First-principles data

We ran r2SCAN+D3(BJ) on InGa5Te3Se3 [Cm] (-0.5% equibiaxial strain in (001)) and found that its maximum distance from Te to its first-shell neighbors is 2.814 Å and its strain along the (001) plane normal is 0.083 %.

When ordered As2Te1.5S1.5 [Cm] (+2.4% equibiaxial strain in (001)) is calculated with HSE06+D3, the maximum distance from Te to its first-shell neighbors is 3.067 Å and the strain along the (001) plane normal is -1.584 %.